Crystal & Symmetry & Case & Functional & E$_{surf}$ [J m⁻²] \\
\hline
HfZrCN & R3m & (11$\bar{2}$0) slab, 8.1 Å slab & SevenNet-0 (machine-learned potential) & 2.58 \\